Simulation summary

Within HSE06, C on O's site near the interface of amorphous Al2O3 on β-Ga2O3(-201) (0.8 Å into the β-Ga2O3 from interface 1) (remark: one site in one model; a metastable level; includes a wider rearrangement of the stack; this method missed its lab check) is found to have a (+5/+4) CTL referenced to the VBM of β-Ga2O3 of 1.66 eV, a (+3/+2) CTL referenced to the VBM of β-Ga2O3 of 2.84 eV and a (+2/+1) CTL referenced to the VBM of β-Ga2O3 of 2.75 eV.

Within HISS, a complex of one oxygen vacancy and 2 hydrogen atoms near the interface of amorphous SiO2 with the β-Ga2O3(-201) substrate (1.0 Å into the β-Ga2O3 from interface 1) (remark: one site in one model; a metastable level in HSE06; the passivant doesn't stay bonded at the defect; the defect moves or rebonds away from this site; its depth differs with its charge; the same calculation in HSE06 missed its lab check) is found to have a (+3/+2) CTL referenced to the VBM of β-Ga2O3 of 2.20 eV.